{"formula": "low-cristobalite SiO2 (101) facet terminated by single silanols at 4.9/nm²", "case": "C atom (in C4H10InO3; bonded to 2 H, O and C) of the adsorbed product of the step O-InEt2* + O3 → O-InEt(OOOEt)* (earlier: InEt3 binds at O-H and loses Et as C2H6), coverage 0.61 per nm²", "xc": "r2SCAN+rVV10", "remark": "the product may have lower forms", "length of the C–H bond [angstrom]": 1.09, "length of the C–O bond [angstrom]": 1.45, "interatomic distance between bonded C atoms [angstrom]": 1.51, "Δz above the uppermost heavy atom of the adsorbate-free surface [angstrom]": 1.6}
{"formula": "beta-gallium oxide", "case": "Li substitutional on Ga adjacent to a S substitutional on O, charge +2, on the Ga site with 6 O at 1.94 to 2.07 Å and the O site with 4 Ga at 1.87 to 2.07 Å", "xc": "r2SCAN", "Ga Bader charge (one atom, 3.1 Å from the defect center) [e]": 1.75, "O Bader charge (one atom, 3.6 Å from the defect center) [e]": -1.31, "average partial charge from Bader analysis of 2 gallium atoms 3.6 Å away from the defect center [e]": 1.90, "O Bader charge (one atom, 3.7 Å from the defect center) [e]": -1.29, "Ga Bader charge (one atom, 3.7 Å from the defect center) [e]": 1.92, "Ga Bader charge (one atom, 3.8 Å from the defect center) [e]": 1.93}